Computed values

compound & case & functional & remark & result \\
\hline
Mo(CO)6 adsorbed on fluorinated monoclinic HfO2(-111), with 18.3 F per nm² & coverage 0.76 per nm², intact & r2SCAN+rVV10 & the surface is metastable, as it has a lower form; a bond of the surface opens & E_def,surf 0.33 eV; E(adsorbate in adsorbed geometry) − E(relaxed free adsorbate) 0.08 eV; adsorbate-surface interaction energy E_int at the adsorbed geometry -1.11 eV; nonlocal vdW term of the adsorption energy -0.47 eV \\
HF adsorbed on GaN(0001) with NH2 on 3/4 of the top Ga atoms and NH3 on the remaining 1/4 & molecularly adsorbed at 0.95 per nm² & r2SCAN+rVV10 & the slab has an unscreened polarization field; at best metastable, as a reacted form is lower in r2SCAN+rVV10 & E_def,surf 0.37 eV; E(adsorbate in adsorbed geometry) − E(relaxed free adsorbate) 0.44 eV; adsorbate-surface interaction energy E_int at the adsorbed geometry -1.34 eV; nonlocal vdW term of the adsorption energy -0.07 eV; ΔE_ZPE on adsorption 0.04 eV; highest harmonic ν̃ of the adsorbate 1704 cm-1 \\